crystal, space group, theory, remark, highest Γ-point phonon frequency [cm⁻¹]
Fe2PtNi, Pmmm, PET-OMat-S (machine-learned potential), without LO-TO splitting, 242
Zr2TiNbN4, C2/m, PET-MAD-S 1.6 (machine-learned potential), without LO-TO splitting, 515
CdZn4S4Te, R3m, DFT-PBE, without LO-TO splitting, 320
NbReSi4, C2/m, PET-OMat-S (machine-learned potential), without LO-TO splitting, 418